Calculated properties

Crystal & Symmetry & Method & ΔE_f [eV per atom] \\
\hline
Ti4TaC5 & I4/m & HSE06 & -1.02 \\
Nb3Mo13 & Amm2 & HSE06 & -0.07 \\
Mg2Lu3In & Cmmm & PBEsol & -0.20 \\
Sr2Al2O5 & P4/mmm & r2SCAN & -3.22 \\